DFT results

Formula & Case & Functional & Remark & Result \\
\hline
4H-carborundum & pair made of S incorporated on the C sublattice and Be incorporated on the Si sublattice (SC–BeSi), 4H polytype, charge +1, spin 1/2, on the hexagonal site of Si and the quasi-cubic site of C, about C1 symmetry, nucleus: Si with 4 C at 1.87 to 1.89 Å, 1.87 Å from the atom with the most spin, the higher in isotropic coupling's size of 2 such & hybrid DFT (HSE06) & the isotropic part lacks core polarization & isotropic HFCC of ²⁹Si 25.8 MHz; ²⁹Si anisotropic HFCC A_aniso (A∥ = A_iso + 2A_aniso) -0.79 MHz \\
[Hg(NH2OH)(OH)(H2O)2]+ (solvent: water) & distorted seesaw, singlet, ligand bound by 1 amine N, protonated at O on N; ligand, in any protonation state: hydroxylamine & ωB97M-V/SMD//B3LYP-D4 with no outer waters & - & E_HOMO -10.910 eV; E_LUMO (possibly a diffuse state) 0.222 eV; continuum-model energy of solvation -368.9 kJ/mol; electric dipole moment with respect to the center of mass 14.76 D \\